Simulation summary

Crystal; Space group; Case; Theory; Remark; Result
amorphous In-Ga-Zn oxide (In:Ga:Zn = 4:2:3); -; "O atom (bonded to 1 Ga and 2 Zn; 2.03 Å from the defect) at an O vacancy (charge +2; the missing O was bonded to 1 In, 1 Ga and 1 Zn; nearest metals Zn at 2.1 Å, Ga at 2.4 Å, In at 2.5 Å, In at 3.0 Å and Zn at 3.0 Å)"; HSE06 on r2SCAN geometries; "such values missed their lab check; a learned potential made the glass"; oxygen-17 quadrupolar coupling C_Q 5.56 MHz
bare C54-TiSi2(001); -; N atom (bonded to H, C and N, and to Ti of the surface) of intact adsorbed benzotriazole, coverage 0.64 per nm²; r2SCAN ΔSCF on r2SCAN+rVV10 geometries; "not checked against measurements; the thin slab distorts; the surface is metastable, as it has a lower form"; "core-level N 1s binding-energy shift (relative to N bonded to H, C and N in gaseous benzotriazole, after adding the adsorbate-free surface's work function) -2.46 eV; initial-state part of the N 1s shift (relative to N bonded to H, C and N in gaseous benzotriazole, after adding the adsorbate-free surface's work function) 0.15 eV; final-state (screening) part of the N 1s shift (relative to N bonded to H, C and N in gaseous benzotriazole, after adding the adsorbate-free surface's work function) -2.61 eV"
dissociative electron capture by GaH2(NH2) in the gas phase giving GaH2 + NH2⁻; -; -; r2SCAN-D4//ωB97X-D3(BJ); not checked against measurements; reaction threshold energy from thermochemistry at 0 K 3.26 eV
the gas-phase dissociative ionization e⁻ + TaS → Ta⁺ + S + 2 e⁻; -; -; r2SCAN-D4//ωB97X-D3(BJ); "not checked against measurements; a ground state's spin is unsure; an atom's spin-orbit lowering may be too small"; reaction threshold energy from thermochemistry at 0 K 12.81 eV
the reaction CH3CCH* → CH3CC* + H* on Co(0001); -; -; harmonic transition-state theory on r2SCAN+rVV10//rev-vdW-DF2; the same calculation in rev-vdW-DF2 missed its lab check on barriers; "200 °C forward rate constant, log10(k/s⁻¹) 2.6; 300 °C forward rate constant, log10(k/s⁻¹) 4.6; 400 °C forward rate constant, log10(k/s⁻¹) 6.0; base-10 logarithm of the per-site reverse rate constant in s⁻¹ at 300 °C and unit coverages 6.3; log10 of the fraction of gas-phase collisions with the surface that lead to reaction at 300 °C 0.0"
nitrogen–selenium neutral-atom pair in isolation; -; lowest-energy state found, with respect to the isolated atoms; scalar-relativistic PBE0; not checked against measurements; interaction energy at a separation of 1.5 Å -3.157 eV
MoO2F* → MoO2* + F* on Mo(110) precovered with 7.1 C/nm²; -; 1.12 nm² surface supercell; harmonic transition-state theory on optB88-vdW//rev-vdW-DF2; "the same calculation in rev-vdW-DF2 missed its lab check on clean surfaces' barriers; the surface itself rearranges; the layer rearranges into a higher form than its reference, and a lower one may exist; the layer has a lower arrangement that the search missed; the barrier may be too high, as the path starts above the reactants' lowest state; the search may have missed a lower arrangement of the layer; may include a further rebuilding of the surface; DFT didn't follow the whole path"; base-10 logarithm of the per-site reverse rate constant in s⁻¹ at 300 °C and unit coverages -1.9
2H-AlN; -; point defect V_N, charge 0, spin 1/2, about Cs symmetry, nucleus: N with 4 Al at 1.88 to 1.90 Å, 4.82 Å from the atom with the most spin, mean of 2 alike; DD-PBE0 on HSE06 geometries; -; "isotropic part of the nitrogen-14 hyperfine tensor 15.0 MHz; ¹⁴N anisotropic hyperfine constant b (A∥ = a + 2b) 1.56 MHz; ¹⁴N NQCC 0.18 MHz; net unpaired spin inside the atomic Voronoi polyhedron 0.037 electrons"
melt-quenched amorphous InGaZnO4 (quench rate 3 K/ps); -; "Ga atom (with a share of the trapped electrons; neighbours O at 1.88, 1.88 and 1.97 Å; nearest metal Zn at 2.51 Å; 1.41 Å from the defect) at an O vacancy (charge 0; the missing O was bonded to 2 Ga and 1 Zn; nearest metals Ga at 1.4 Å, Zn at 1.4 Å, Ga at 2.1 Å, Zn at 3.5 Å and Zn at 3.6 Å)"; r2SCAN; "such values missed their lab check; a learned potential made the glass"; "nuclear quadrupole coupling constant C_Q of ⁷¹Ga -22.6 MHz; quadrupole asymmetry parameter η 0.85"
SrGaSn; P63/mmc; r2SCAN structure; r2SCAN + Boltzmann transport with a constant mean free path; "this method missed its lab check; so anisotropic that a polycrystal's value can lie far from the mean"; "weak-field ordinary Hall coefficient at 295 K with the magnetic field along the a axis -26.4 ×10⁻¹⁰ m³/C; low-field ordinary Hall coefficient RH at 295 K for B ∥ c -4.03 ×10⁻¹⁰ m³/C; 295 K ordinary Hall coeff. (low field, avg. over directions, − for electrons, + for holes) -18.9 ×10⁻¹⁰ m³/C"
gas-phase dissociative ionization e⁻ + Si(vinyl)Cl3 → SiCl3 + C2H3⁺ + 2 e⁻; -; -; B2GP-PLYP-D3(BJ)//ωB97X-D3(BJ); not checked against measurements; reaction threshold energy from thermochemistry at 0 K 12.85 eV
clean (111) surface of copper; -; bis(diethylamino)silane adsorbed, 1.48 nm² surface unit cell; transition-state theory on optB88-vdW//r2SCAN+rVV10; not checked against measurements; "molecular desorption activation energy from the local Arrhenius slope at 250 °C 1.17 eV; common logarithm of k_des in s⁻¹ for the molecularly adsorbed species leaving intact at 150 °C 6.0; common logarithm of k_des in s⁻¹ for the molecularly adsorbed species leaving intact at 250 °C 8.7; common logarithm of k_des in s⁻¹ for the molecularly adsorbed species leaving intact at 350 °C 10.5; common logarithm of k_des in s⁻¹ for the molecularly adsorbed species leaving intact at 450 °C 11.8"
rhombohedral Sb2Te3; R-3m; Fe on Sb's site; r2SCAN+rVV10; -; "Bader charge on Fe for defect charge state q = 0 0.83 e; Bader charge on Fe for defect charge state q = -1 0.76 e"
otherwise H-covered 4H-SiC(000-1) with bilayer steps; -; "reaction N2(g) → N2* (addition to dangling bonds; one N atom bonds to each site) at an atom of a step's edge and a top atom bonded to it (bare Si and bare C), 2.62 nm² cell"; r2SCAN+rVV10; -; "length of the newly formed N-Si bond in the product 1.90 Å; length of the newly formed N-C bond in the product 1.53 Å"
clean Si(001)-2×1; -; band of the Si-H stretch of SiH2 bonded to Cl and Si (2 modes per cell) at the reacting site after the step SiH3Cl(g) → SiH2Cl* + H* (at the two atoms of one dimer (bare Si and bare Si)), 2.4 nm² cell; PBEsol; "not checked against measurements; the product may have lower forms; rough, from few k-points"; IIR per cell (in-plane, x + y) 180 km/mol
an O vacancy near the interface of amorphous HfO2 on amorphous InGaZn4O7; -; 0.9 Å into the amorphous InGaZn4O7 from interface 2, total charge +2, reaction: H in the O vacancy + H on a nearby anion → the vacancy + H2; r2SCAN; "one path at one site in one model; the H2 is bound to the site; an end point may not be fully relaxed; the end is hardly a minimum; the path dips below its start; not checked against measurements"; energy change of the reaction (products minus reactants) 2.15 eV
zinc-blende AsGa; F-43m, cubic; point defect W_i, ground-state configuration in each charge state; HSE06; -; "Fermi level above EV at which the stable charge state changes between +2 and +1, for a hydrostatic volume change of -1.5% 0.446 eV; Fermi level above EV at which the stable charge state changes between +2 and +1, for a hydrostatic volume change of +1.5% 0.495 eV; (+2/+1) transition level above the valence band maximum under -2% biaxial (001) in-plane strain, for the lowest-energy orientation 0.366 eV; (+2/+1) transition level above the valence band maximum under +2% biaxial (001) in-plane strain, for the lowest-energy orientation 0.389 eV; ε(+2/+1) − E_VBM for the lowest-energy orientation under [110] uniaxial stress at -1% strain 0.403 eV; ε(+2/+1) − E_VBM for the lowest-energy orientation under [110] uniaxial stress at +1% strain 0.442 eV"
supported Al_3 cluster on 1L PtSe2 (1T polytype); -; before reaction with the surface; rev-vdW-DF2; "the same calculation in r2SCAN+rVV10 missed its lab check; rests on an intact structure that is metastable against reacting with the surface; the flat form isn't level"; energy of the heaped or upright form less the flat-lying form 0.03 eV
gas-phase dissociation GeMe(OMe) → GeMe + OCH3; -; -; r2SCAN-D4//ωB97X-D3(BJ); not checked against measurements; BDE at 0 K 3.71 eV
rutile SnO2; P42/mnm; Hf on Sn's site, with the pure elements as reservoirs; r2SCAN with HSE06 band edges; not checked against measurements; "ΔHf (EF = E_VBM + Eg/2) -5.47 eV; stable charge state q at midgap EF 0.00 e"
alpha-quartz SiO2; P3221; interstitial Cu, net spin 1 μB at charge +2 and 0 μB at charge +1, in a metastable form at charge +1; r2SCAN; such energies were too low in their lab check; "Eem^vert (e⁻ capture, initial q = +2) 4.80 eV; optical ionization energy (vertical) for hole detrapping from charge +2 1.80 eV"
perovskite modification of BaTiO3; -; monodomain P4mm phase under -2% (001) epitaxial strain, pseudocubic axes chosen so that a ≤ b, 0 K, lattice vectors fixed; LDA; "the same calculation in r2SCAN+rVV10 missed its lab check; the cell is polar, so this may be a frozen ferroelectric's response"; "average static dielectric constant 88.7; static k value in the film thickness direction 26.9; static εr (E ∥ a) 120; static permittivity εb 120; c-axis static κ 26.9"
H2O adsorbed on bare NiAl(110); -; coverage 1.08 per nm², intact; RPBE; -; shortest bond length between an O atom of the adsorbate and an Al atom of the surface 2.17 Å
gas-phase ion-pair formation e⁻ + SbMe3 → SbMe2⁺ + CH3⁻ + e⁻; -; -; PBE0-D3(BJ)//ωB97X-D3(BJ); not checked against measurements; reaction threshold energy from thermochemistry at 0 K 10.05 eV
Cs2AgAuCl6; Fm-3m; r2SCAN structure; r2SCAN + Boltzmann transport with a constant mean free path; "this method missed its lab check; without dispersion, so weakly bound layers or chains may lie too far apart; the mean Hall coefficient's sign depends on the scattering that is assumed"; ordinary low-field Hall coefficient RH at 295 K (negative for electrons) -4.81 ×10⁻¹⁰ m³/C
amorphous In-Ga-Zn-O (In:Ga:Zn = 1:3:2); -; Ga atom (bonded to 4 O at 1.82 to 1.89 Å) (the highest in coupling of 3 such), quenched structure 1, no defects; HSE06 on r2SCAN geometries; "such values missed their lab check; a learned potential made the glass"; nuclear quadrupole coupling constant C_Q of ⁷¹Ga 23.1 MHz
Si2N2O in non-crystalline form; -; one He atom, bottleneck site of one cell, centred 2.1 Å from the nearest atom of the original gas-free glass, encircled by 5 Si, 4 N and 1 O ring atoms, nearest contact helium to nitrogen at 2.23 Å; r2SCAN+rVV10; "not checked against measurements; a learned potential made the glass"; "bottleneck energy of the easiest permeation path through the glass, relative to the permeant in vacuum 0.89 eV; energy barrier for diffusion along the easiest path through the glass (highest point minus lowest-energy site) 0.87 eV; ΔZPE (permeation barrier) 0.07 eV"
reaction IrCl* → Ir* + Cl* on Ir(111) precovered with 7.8 CO per nm²; -; 1.03 nm² surface supercell; harmonic transition-state theory on optB88-vdW//rev-vdW-DF2; "the same calculation in rev-vdW-DF2 missed its lab check on clean surfaces' barriers; the layer rearranges into a higher form than its reference, and a lower one may exist"; "200 °C forward rate constant, log10(k/s⁻¹) -2.7; 300 °C forward rate constant, log10(k/s⁻¹) -0.1; 400 °C forward rate constant, log10(k/s⁻¹) 1.7; base-10 logarithm of the per-site reverse rate constant in s⁻¹ at 300 °C and unit coverages 7.4"
amorphous In-Ga-Zn-O (In:Ga:Zn = 2:1:1); -; "O atom (bonded to 1 In and 2 Ga; 3.15 Å from the defect) at an O vacancy holding one H (charge -1; as H on metal; the missing O was bonded to 3 In and 1 Zn; nearest metals Ga at 1.6 Å, In at 1.7 Å, In at 2.4 Å, Zn at 3.0 Å and In at 3.6 Å)"; LAK on r2SCAN geometries; "such values missed their lab check; a learned potential made the glass; metals trap two of the electrons, and in HSE06 such forms are almost never as stable as charge +1; the sign means little, as η is near 1"; oxygen-17 quadrupolar coupling C_Q -4.49 MHz
Ge-doped InAs (F-43m, 5.6×10²⁰ cm⁻³, 3.12% of In sites substituted); -; ordered doping with neutral centers, lattice parameters constrained to undoped r2SCAN+rVV10 values, excluding spin-orbit coupling; LAK on r2SCAN geometries; not checked against measurements; "conduction band edge shift ΔEc on doping (lowest split level) -0.191 eV; unfolding weight of the lowest-energy CBM sublevel 86 %; energy shift on doping of the second-lowest component of the split conduction band minimum 0.634 eV; spectral weight (split conduction band edge, 2nd-lowest level) 11 %"
gas-phase dissociation W(C2Me2)(CO)4 → W(C2Me2)(CO)3 + CO; -; C2Me2: 2-butyne; ωB97M-V//ωB97X-D3(BJ); not checked against measurements; BDE at 0 K 1.82 eV
short-circuited CoSi2(001)/Hf0.5Zr0.5O2(001)/CoSi2(001) capacitor with a ferroelectric Pca2_1 film and Co-terminated electrodes; -; film: 8 cation layers of ordered alloy, electrodes: fluorite-type CoSi2 strained to film, model: abrupt and single-domain, polarization reference: cubic fluorite; r2SCAN+rVV10; "this method missed its lab check; the electrode is strained by up to 5.1%; includes any change in the interface's bonding"; "change in the interfacial barrier EC − EF on ferroelectric switching (P away from minus toward the electrode) -1.18 eV; thick-film-scaled ΔΦB for electrons (P away from electrode − P toward electrode) -0.90 eV; effective interfacial screening length -0.073 Å"